Computed values

A surface Rh atom (bonded to 9 Rh, and to F of the adsorbate; level with the adsorbate-free surface's top heavy atom; one of 7 alike) beside the adsorbed product of the step MoF6 → MoF5* + F* on bare Rh(111) (coverage 1.01 per nm²) was studied in PBEsol ΔSCF on r2SCAN+rVV10 geometries (remark: its lab check passed, but had no case like this; the product may have lower forms), where its Rh 3d5/2 binding energy (referenced to the Fermi level, calibrated to one measured line) equals 306.87 eV and its EB(Rh 3d5/2) − EB(substrate Rh 3d5/2) equals -0.35 eV.